compound, system, theory, remark, result
Hg at the Σ7 symmetric tilt GB with (321) boundary plane and [-111] rotation axis in fcc Al, "one Al atom replaced by solute per 1.19 nm² of GB, 0.5 Å from the boundary plane", r2SCAN, this method missed its lab check, E_seg relative to a substitutional site in bulk Al (negative if bound) -0.52 eV
Mg at the Al(111)/TiN(111) coincidence interface with Ti-terminated TiN, "area per solute 0.90 nm², supercell with 13:12 surface cells, rotation angle 16.1°, in-plane strains in TiN of -1.7% and -1.7%", RPBE, "not checked against measurements; an idealized interface, with no sites tried inside the TiN", "solute binding energy at the most stable site relative to a substitutional site in bulk Al, negative if bound -0.15 eV"